{"formula": "Sc3TaNb2C6", "sg": "C2/m", "xc": "DFT-HSE06", "average DOS within approximately ±0.4 eV of the Fermi level [states/eV per atom]": 0.110}
{"formula": "Ti₂W₂AlC₃", "sg": "#187", "case": "cadmium on the aluminum site (Cd_Al) (next to 6 Al and 6 W), x_Cd = 12.5%", "xc": "DFT-r2SCAN", "remark": "doubtful: the cells may differ in a second way, such as a distortion that only some of them made, so their differences needn't come from the stated change", "average DOS within approximately ±0.4 eV of the Fermi level [states/eV per atom]": 0.440}
{"formula": "Pd4Ag5", "sg": "C2/m", "case": "Pt substituting for Pd (next to 8 Ag and 4 Pd), 1 in 16", "xc": "HSE03", "average DOS within approximately ±0.4 eV of the Fermi level [states/eV per atom]": 0.266}
{"formula": "Ba2MoCrO6", "sg": "Fm-3m", "case": "Sc substituting for Mo, 1 in 4", "xc": "r2SCAN+rVV10", "average DOS within approximately ±0.4 eV of the Fermi level [states/eV per atom]": 0.106, "spin polarisation near the Fermi level [%]": -69.00, "total spin magnetic moment of the cell [μB]": 11, "highest spin moment of any atom [μB]": 2.439}
{"formula": "La7Pt2Te2", "sg": "Imm2", "case": "Zr substituting for La (3-fold site), 1 in 21", "xc": "DFT-HSE06", "average DOS within approximately ±0.4 eV of the Fermi level [states/eV per atom]": 0.778}
{"formula": "K₂NbRuO₆", "sg": "#225", "case": "neutral potassium vacancy (V_K), 30-atom host supercell", "xc": "DFT-r2SCAN", "average DOS within approximately ±0.4 eV of the Fermi level [states/eV per atom]": 0.462}
{"formula": "La₃Al₂O₇", "sg": "#139", "case": "strontium on the lanthanum site (Sr_La) (9-fold site), sublattice concentration 1/12", "xc": "DFT-HSE06", "remark": "doubtful", "average DOS within approximately ±0.4 eV of the Fermi level [states/eV per atom]": 0.074}
{"formula": "2H-NbS₂", "xc": "HSE06+D3(BJ)", "average DOS within approximately ±0.4 eV of the Fermi level [states/eV per atom]": 0.595}
{"formula": "MgRh2Pt", "sg": "P4/mmm", "case": "Ca substituting for Mg, 1 in 8", "xc": "DFT-PBEsol", "average DOS within approximately ±0.4 eV of the Fermi level [states/eV per atom]": 0.885}
{"formula": "Hf6PtIn2", "sg": "P-62m", "case": "neutral B interstitial, 27-atom cell", "xc": "DFT-HSE06", "average DOS within approximately ±0.4 eV of the Fermi level [states/eV per atom]": 0.579}
{"formula": "NbRhNi₄", "sg": "#216", "case": "chromium on the niobium site (Cr_Nb), sublattice concentration 1/4", "xc": "mBEEF", "average DOS within approximately ±0.4 eV of the Fermi level [states/eV per atom]": 0.931, "spin polarisation near the Fermi level [%]": -17.78, "total spin magnetic moment of the cell [μB]": 10.86, "highest spin moment of any atom [μB]": 3.225}
{"formula": "Ca₂Ir₂GaAl", "sg": "#15", "case": "gold on the iridium site (Au_Ir), sublattice concentration 1/8", "xc": "r2SCAN+SOC", "average DOS within approximately ±0.4 eV of the Fermi level [states/eV per atom]": 0.405}
{"formula": "ScTi₂Co₃", "sg": "#123", "xc": "DFT (LDA)", "average DOS within approximately ±0.4 eV of the Fermi level [states/eV per atom]": 1.104, "highest spin moment of any atom [μB]": 0.004}
{"formula": "Pt₄Pd₃Ni", "sg": "#12", "case": "neutral palladium-on-nickel antisite defect (Pd_Ni), 32-atom host supercell", "xc": "DFT-PBEsol", "average DOS within approximately ±0.4 eV of the Fermi level [states/eV per atom]": 1.529, "spin polarisation near the Fermi level [%]": -12.66, "total spin magnetic moment of the cell [μB]": 5.481, "highest spin moment of any atom [μB]": 0.754}
{"formula": "Ba₅In₂Sn", "sg": "#69", "case": "neutral indium-on-tin antisite defect (In_Sn), 32-atom host supercell", "xc": "DFT-HSE06", "average DOS within approximately ±0.4 eV of the Fermi level [states/eV per atom]": 0.860}
{"formula": "hexagonal Mn₃Ga", "xc": "DFT (LDA)", "remark": "not the ground state", "average DOS within approximately ±0.4 eV of the Fermi level [states/eV per atom]": 1.259, "spin polarisation near the Fermi level [%]": -4.43, "highest spin moment of any atom [μB]": 2.956, "lab value": "ordered moment = 2.4 μB (D0_19, for Mn)"}
{"formula": "Ti₃NbNi₄", "sg": "#107", "xc": "DFT-PBEsol", "average DOS within approximately ±0.4 eV of the Fermi level [states/eV per atom]": 0.943, "shear modulus (VRH average) [GPa]": 62.06, "Young's modulus (Voigt–Reuss–Hill average) [GPa]": 166.4, "maximum zone-centre phonon frequency ω_max of the modelled cell [1/cm]": 283.3, "mixing enthalpy with respect to P4/nmm TiNi and P4/nmm NbNi [meV/atom]": -25.26, "Poisson's ratio (Hill)": 0.341}
{"formula": "PdAl₂", "sg": "#225", "case": "lead on the aluminum site (Pb_Al), x_Pb = 6.25%", "xc": "r2SCAN-L", "average DOS within approximately ±0.4 eV of the Fermi level [states/eV per atom]": 0.391}
{"formula": "La₈As₃P₃N", "sg": "#166", "case": "oxygen on the phosphorus site (O_P), sublattice concentration 1/6", "xc": "DFT-PBEsol", "average DOS within approximately ±0.4 eV of the Fermi level [states/eV per atom]": 0.578}
{"formula": "W₃Ru", "sg": "#223", "xc": "DFT-r2SCAN", "average DOS within approximately ±0.4 eV of the Fermi level [states/eV per atom]": 0.910}
{"formula": "PdCuZn₂", "sg": "#123", "xc": "DFT (LDA)", "average DOS within approximately ±0.4 eV of the Fermi level [states/eV per atom]": 0.332}
{"formula": "TaTi₂SiC₄", "sg": "#156", "xc": "HSE12s", "average DOS within approximately ±0.4 eV of the Fermi level [states/eV per atom]": 0.184}
{"formula": "CrRhNi₂", "sg": "#22", "case": "neutral nickel vacancy (V_Ni) (site 1 of 2), 32-atom host supercell", "xc": "DFT-r2SCAN", "remark": "doubtful", "average DOS within approximately ±0.4 eV of the Fermi level [states/eV per atom]": 1.114, "spin polarisation near the Fermi level [%]": -1.08, "total spin magnetic moment of the cell [μB]": 0.735, "highest spin moment of any atom [μB]": 2.750}
{"formula": "AgInSe₂", "sg": "#166", "case": "zinc on the indium site (Zn_In), sublattice concentration 1/7", "xc": "OFR2", "average DOS within approximately ±0.4 eV of the Fermi level [states/eV per atom]": 0.387}
{"formula": "Ta₂CrPd₉", "sg": "#123", "case": "neutral palladium vacancy (V_Pd) (site 2 of 4), 24-atom host supercell", "xc": "DFT-PBEsol", "average DOS within approximately ±0.4 eV of the Fermi level [states/eV per atom]": 0.603, "spin polarisation near the Fermi level [%]": 41.04, "total spin magnetic moment of the cell [μB]": 8.333, "highest spin moment of any atom [μB]": 3.547}
{"formula": "Hf5NbN6", "sg": "R32", "xc": "optB88-vdW", "average DOS within approximately ±0.4 eV of the Fermi level [states/eV per atom]": 0.289}
{"formula": "Zr5Pt3", "sg": "P63/mcm", "case": "Hf substituting for Zr (8-fold site), 1 in 20", "xc": "DFT-r2SCAN", "average DOS within approximately ±0.4 eV of the Fermi level [states/eV per atom]": 0.931}
{"formula": "Ti₅MoCo₄", "sg": "#123", "xc": "DFT-r2SCAN", "average DOS within approximately ±0.4 eV of the Fermi level [states/eV per atom]": 1.017}
{"formula": "MgSc₂Sn", "sg": "#123", "case": "neutral tin vacancy (V_Sn), 32-atom host supercell", "xc": "DFT-r2SCAN", "average DOS within approximately ±0.4 eV of the Fermi level [states/eV per atom]": 0.991}
{"formula": "Ta₂Pd₉Te", "sg": "#123", "xc": "r2SCAN+D3(BJ)", "average DOS within approximately ±0.4 eV of the Fermi level [states/eV per atom]": 0.418}
{"formula": "MgLa2FeO6", "sg": "R-3", "case": "neutral O vacancy, 40-atom cell", "xc": "DFT-HSE06", "average DOS within approximately ±0.4 eV of the Fermi level [states/eV per atom]": 0.001, "total spin magnetic moment of the cell [μB]": 18, "highest spin moment of any atom [μB]": 4.126}
{"formula": "CuPd6AuSn4", "sg": "P-3m1", "xc": "r2SCAN+SOC", "average DOS within approximately ±0.4 eV of the Fermi level [states/eV per atom]": 0.342}